First-principles data

At the r2SCAN+rVV10 level, a neutral missing Ru atom (V_Ru) in Br₃Ru (P6₃/mcm, No. 193) (biaxially strained by +1.2% in the (0001) plane, supercell of 24 atoms, bromine-rich) (remark: doubtful: it includes the strain energy of another functional's geometry) shows a ΔEf of -0.6 eV.
According to SevenNet-0 (machine-learned potential), a neutral H interstitial (Hᵢ) in AlAs₆Ga₄Sc (Cm, No. 8) (pure-element reservoirs, 36-atom supercell) has a ΔEf of 0.0 eV.
According to SevenNet-l3i5 (machine-learned potential), a neutral Y vacancy in Y2TeO6 (R-3) (36-atom cell, from the pure elements) has a ΔEf of 13.1 eV.
At the LAK level, a neutral missing Te atom (V_Te) (site 3 of 3) in ordered WSe₀.₅Te₁.₅ (P3m1, No. 156) (pure-element reservoirs, 24-atom supercell) (remark: doubtful: it includes the strain energy of another functional's geometry) shows a ΔEf of 1.8 eV.
According to GGA-PBEsol, a neutral missing Sn atom (V_Sn) (site 1 of 2) in GeN₄SiSn (Pm, No. 6) (pure-element reservoirs, 28-atom supercell) (remark: doubtful: it includes the strain energy of another functional's geometry) has a ΔEf of 7.4 eV.
At the r2SCAN meta-GGA level, a neutral Se antisite on the Te site (Se_Te) (site 1 of 2) in SeTe₂Zn₃ (P3m1, No. 156) (pure-element reservoirs, 24-atom supercell) shows a ΔEf of -0.5 eV.
According to GGA-PBE, a neutral Al antisite on the Ni site (Al_Ni) in Al₃CuIrNi (P4mm, No. 99) (pure-element reservoirs, 24-atom supercell) has a ΔEf of 2.3 eV.
At the GGA-PBEsol level, a neutral missing Ti atom (V_Ti) in ordered Zr₀.₅Ti₀.₅Si (Pmc2₁, No. 26) (pure-element reservoirs, 32-atom supercell) shows a ΔEf of 3.6 eV.